Simulation summary

Crystal & Symmetry & System & Theory & Electron affinity [eV] \\
\hline
NiTiCl$_6$ & #146 & atomically thin sheet, thickness of 2 layers & PBEsol & 5.6 \\